First-principles data

When Pt replacing Ga in wurtzite GaN is calculated with DFT-r2SCAN, the Bader charge on Pt for defect charge state q = +3 is 1.19 e, the Bader charge on Pt for defect charge state q = +2 is 1.04 e, the Bader charge on Pt for defect charge state q = +1 is 0.89 e, the Bader charge on Pt for defect charge state q = 0 is 0.71 e, the Bader charge on Pt for defect charge state q = -1 is 0.41 e and the Bader charge on Pt for defect charge state q = -2 is 0.09 e.
We ran DFT-r2SCAN on a Pt interstitial defect in MgO (space group Fm-3m) and found that its Bader charge on Pt for defect charge state q = +2 is 0.45 e, its Bader charge on Pt for defect charge state q = +1 is -0.06 e and its Bader charge on Pt for defect charge state q = 0 is -0.55 e.
When a Pt interstitial defect in C (space group Fd-3m) is calculated with DFT-r2SCAN (remark: this charge state isn't settled), the Bader charge on Pt for defect charge state q = -2 is 0.54 e.
When Pt replacing C in zinc-blende SiC is calculated with DFT-r2SCAN, the Bader charge on Pt for defect charge state q = +2 is -1.78 e, the Bader charge on Pt for defect charge state q = +1 is -1.82 e and the Bader charge on Pt for defect charge state q = 0 is -1.82 e.